Computed values

- Rb2GeAs2 (Ibam): r²SCAN conduction-band effective mass 1.02 m0
- ZnMgGeSe$_3$S (P1, triclinic): r²SCAN conduction-band effective mass 0.25 m0